formula  system  method  remark  ΔE<sub>seg</sub> for the most stable segregation site, bulk Mo substitutional reference (negative = attractive) [eV]
Ti impurity at the Σ9 (221)[1-10] symmetric tilt grain boundary in body-centered cubic Mo  areal solute density 1/0.89 nm⁻²  RPBE  the same calculation in r2SCAN missed its lab check  -0.27